Calculated properties

## AlIn₃N₄ [P6₃mc]
RPBE results
remark: doubtful: it includes the strain energy of another functional's geometry
energy of mixing from AlN and InN in the P63mc structure: 33.27 meV/atom